First-principles data

When PbGe7 [I-42m, tetragonal] is calculated with MACE-MPA-0 (machine-learned potential), the formation energy is 0.10 eV per atom.

We ran DFT (r2SCAN) on a two-dimensional structure of magnesium iodide (remark: doubtful: it includes the strain energy of another functional's geometry) and found that its formation energy is -1.39 eV per atom.